Calculated properties

Calculations on Zr3Cu [P4/mmm] with DFT (r2SCAN) yield a shear modulus of 43.6 GPa, a Young's modulus of 115 GPa, a Poisson ratio of 0.32, a density of 6.91 g/cm³, a hydrostatic bulk modulus of 106 GPa and a universal anisotropy index of 0.71.

With DFT (r2SCAN), we obtain for CaInSn [P63/mmc] a shear modulus of 24.5 GPa, a Young's modulus of 61.4 GPa, a Poisson ratio of 0.25, a density of 5.27 g/cm³, a hydrostatic bulk modulus of 39.1 GPa and a universal anisotropy index of 0.33.